Simulation summary

## ZrY2Sb3 [I4/mmm], substitutional phosphorus impurity at the antimony site (next to 2 Y and 4 Zr), 1 in 15
BEEF-vdW results
substitution energy: -1.40 eV

## Rb2NaVF6 [Fm-3m], neutral Na interstitial, 30-atom cell
AM05 results
density of states within about 0.4 eV of the Fermi level: 0.397 states/eV per atom
spin polarisation near the Fermi level: 100 %
net spin moment of the cell: 7 μB
largest spin moment on one atom: 2.211 μB

## TeSeO4 [C222_1]
DFT (PBEsol) results
remark: doubtful
hole mass (harmonic mean over directions): 2.518 m_e

## SnAu6Ag2 [Imm2]
HSE12s results
computed band gap: 0.00 eV

## GaAg2Ba4 [R-3m], substitutional cadmium impurity at the silver site, 1 in 8
DFT-LDA results
remark: doubtful: it includes the strain energy of another functional's geometry
substitution energy: -0.16 eV

## SnCuSb [P3m1], neutral tin monovacancy, 27-atom cell
optB88-vdW results
density of states within about 0.4 eV of the Fermi level: 0.387 states/eV per atom

## Pb7Se3Te4 [Cm], neutral tellurium on the lead site (site 7 of 7), 42-atom cell, from the pure elements
DFT (PBEsol) results
remark: doubtful
formation energy: 1.90 eV

## HfTiAg10 [I4/mmm]
r2SCAN meta-GGA results
density of states within about 0.4 eV of the Fermi level: 0.550 states/eV per atom
energy of mixing from HfAg5 and TiAg5 in the P4/mmm structure: -2.690 meV/atom